compound & space group & theory & result & expt. \\
\hline
Cd$_2$Ge$_4$Mn$_3$Re$_3$ & Cmmm, no. 65 & r²SCAN & density 9.696 g/cm³; mean distance to the nearest neighbour 2.582 Å; lattice constant a 5.472 Å; lattice constant b 9.678 Å; lattice constant c 8.012 Å; mean distance from Mn to its 10 nearest neighbours 2.684 Å & - \\
Mg2Y2Rh4Sn3Si & Cm & r²SCAN & density 7.339 g/cm³; mean distance to the nearest neighbour 2.636 Å; lattice constant a 15.85 Å; lattice constant b 4.368 Å; lattice constant c 7.601 Å; β of the conventional cell 118.5 ° & - \\
Au4Ag3CdIn & Cm & r²SCAN & density 13.67 g/cm³; lattice constant b 4.234 Å; lattice constant c 8.745 Å; mean distance from In to its 12 nearest neighbours 2.957 Å; mean distance from Cd to its 12 nearest neighbours 2.942 Å & - \\
CuNi$_2$P$_3$V$_{18}$ & P3, no. 143 & r²SCAN & density 6.639 g/cm³; mean distance to the nearest neighbour 2.360 Å; lattice constant a 6.554 Å; lattice constant c 8.007 Å; mean distance from Ni to its 12 nearest neighbours 2.602 Å; mean distance from Cu to its 12 nearest neighbours 2.647 Å & - \\
LuO$_8$Sb$_2$Y & C2, no. 5 & HSE & density 7.227 g/cm³; mean distance to the nearest neighbour 1.985 Å; lattice constant a 6.904 Å; lattice constant b 10.88 Å; lattice constant c 5.009 Å; β of the conventional cell 129.1 ° & - \\
YRu2BP & Cmcm & r²SCAN & density 7.379 g/cm³; mean distance to the nearest neighbour 2.170 Å; lattice constant a 3.863 Å; lattice constant b 10.98 Å; lattice constant c 7.063 Å; mean distance from B to its 2 nearest neighbours 1.919 Å & - \\
Hf$_9$Nb$_2$O$_3$Ta & P-3m1, no. 164 & r²SCAN & density 12.88 g/cm³; mean distance to the nearest neighbour 2.397 Å; lattice constant a 6.262 Å; lattice constant c 7.675 Å; mean distance from Nb to its 12 nearest neighbours 3.134 Å; mean distance from Ta to its 12 nearest neighbours 3.128 Å & - \\
W$_2$Zr & P6$_3$/mmc, no. 194 & r²SCAN & density 13.71 g/cm³; mean distance to the nearest neighbour 2.822 Å; lattice constant a 5.428 Å; lattice constant c 8.718 Å; mean distance from Zr to its 16 nearest neighbours 3.198 Å & W2Zr (Cu2Mg type, Fd-3m): density 14.31 g/cm³ \\
SeSn$_2$Te$_5$Ti & Cm, no. 8 & rev-vdW-DF2 & density 6.238 g/cm³; mean distance to the nearest neighbour 2.758 Å; lattice constant a 7.245 Å; lattice constant b 12.66 Å; β of the conventional cell 90.67 °; mean distance from Se to its 3 nearest neighbours 2.746 Å & - \\
Ag$_3$Sb & Pmmn, no. 59 & r²SCAN & density 9.506 g/cm³; mean distance to the nearest neighbour 2.954 Å; mean distance from Sb to its 12 nearest neighbours 3.029 Å & Ag3Sb (dyscrasite): density 9.7 g/cm³ \\
GaIn$_2$N$_3$Ti$_9$ & P-3m1, no. 164 & GGA-PBEsol & density 6.099 g/cm³; mean distance to the nearest neighbour 2.228 Å; lattice constant a 5.840 Å; lattice constant c 7.117 Å; mean distance from In to its 12 nearest neighbours 2.927 Å; mean distance from Ga to its 12 nearest neighbours 2.893 Å & - \\
Co$_5$Cu$_{10}$Ni & Amm2, no. 38 & r²SCAN & density 9.049 g/cm³; mean distance to the nearest neighbour 2.435 Å; lattice constant a 4.935 Å; lattice constant b 7.467 Å; lattice constant c 9.848 Å; mean distance from Ni to its 12 nearest neighbours 2.522 Å & - \\
TaMn3Cr2 & Cmmm & GGA-PBEsol & density 10.49 g/cm³; mean distance to the nearest neighbour 2.409 Å; lattice constant a 4.056 Å; lattice constant b 12.13 Å; lattice constant c 2.895 Å; mean distance from Cr to its 8 nearest neighbours 2.472 Å & - \\
MnPb$_2$Zr$_6$ & P-62m, no. 189 & r²SCAN & density 8.499 g/cm³; mean distance to the nearest neighbour 2.863 Å; lattice constant a 8.071 Å; lattice constant c 3.521 Å; mean distance from Pb to its 11 nearest neighbours 3.173 Å & - \\
ordered Zr$_{0.5}$Ti$_{2.5}$Pt$_2$Ni & Pm, no. 6 & GGA-PBEsol & density 11.04 g/cm³; mean distance to the nearest neighbour 2.562 Å; lattice constant a 5.183 Å; lattice constant b 4.234 Å; lattice constant c 8.604 Å; β of the conventional cell 102.0 ° & - \\
Ba2Pb2HfZr3O12 & P-4m2 & HSE & density 7.652 g/cm³; mean distance to the nearest neighbour 2.253 Å; lattice constant a 5.892 Å; lattice constant c 8.333 Å; mean distance from Hf to its 6 nearest neighbours 2.078 Å; mean distance from Zr to its 6 nearest neighbours 2.085 Å & - \\
Cu$_5$NiPtW & I4mm, no. 107 & GGA-PBEsol & density 12.69 g/cm³; mean distance to the nearest neighbour 2.539 Å; lattice constant a 5.273 Å; lattice constant c 14.22 Å; mean distance from Pt to its 12 nearest neighbours 2.604 Å; mean distance from Cu to its 12 nearest neighbours 2.595 Å & - \\
InGaS3 & Cc & r²SCAN & density 3.802 g/cm³; mean distance to the nearest neighbour 2.289 Å; lattice constant a 11.70 Å; lattice constant b 6.742 Å; lattice constant c 7.269 Å; β of the conventional cell 121.2 ° & - \\
Br$_6$GePbSn & P312, no. 149 & r2SCAN+rVV10 & density 4.932 g/cm³; mean distance to the nearest neighbour 2.872 Å; lattice constant a 7.321 Å; lattice constant c 6.368 Å; mean distance from Pb to its 6 nearest neighbours 3.032 Å; mean distance from Sn to its 6 nearest neighbours 2.992 Å & - \\
Be2In4SiGeN8 & Amm2 & HSE & density 6.040 g/cm³; mean distance to the nearest neighbour 1.886 Å; lattice constant a 6.395 Å; lattice constant b 6.391 Å; lattice constant c 9.285 Å; mean distance from Si to its 4 nearest neighbours 1.783 Å & - \\
Co$_4$InPb$_3$Sn$_4$ & Amm2, no. 38 & r²SCAN & density 10.53 g/cm³; mean distance to the nearest neighbour 2.704 Å; lattice constant a 5.538 Å; lattice constant b 9.102 Å; lattice constant c 9.054 Å; mean distance from In to its 4 nearest neighbours 2.760 Å & - \\
As$_4$BiIn$_8$N$_2$Sb & Cm, no. 8 & r²SCAN & density 6.106 g/cm³; mean distance to the nearest neighbour 2.501 Å; lattice constant a 29.23 Å; lattice constant b 4.185 Å; lattice constant c 7.235 Å; β of the conventional cell 104.3 ° & - \\
ordered Sc$_2$Al$_{0.5}$In$_{0.5}$Se & P2/m, no. 10 & r²SCAN & density 4.556 g/cm³; mean distance to the nearest neighbour 2.760 Å; mean distance from In to its 6 nearest neighbours 2.971 Å; mean distance from Al to its 6 nearest neighbours 2.938 Å & - \\
ordered LiCdInTe$_{2.5}$Se$_{0.5}$ & P1, no. 1 & HSE & density 5.029 g/cm³; mean distance to the nearest neighbour 2.688 Å; lattice constant a 7.804 Å; lattice constant b 7.808 Å; lattice constant c 7.846 Å; mean distance from Se to its 4 nearest neighbours 2.561 Å & - \\